First-principles data

Within r2SCAN+rVV10 with HSE06 band edges, a film of P21/c Ag2SiS3(001) on Fm-3m LaP(100) is found to have a valence-band edge of Ag2SiS3 above that of LaP of -1.47 eV and a conduction-band edge of Ag2SiS3 above that of LaP of 0.96 eV.
Within r2SCAN+rVV10 with HSE06 band edges, a film of Fd-3m La2Zr2O7(110) on Fm-3m BaF2(110) is found to have a valence-band edge of La2Zr2O7 above that of BaF2 of 2.52 eV and a conduction-band edge of La2Zr2O7 above that of BaF2 of -0.77 eV.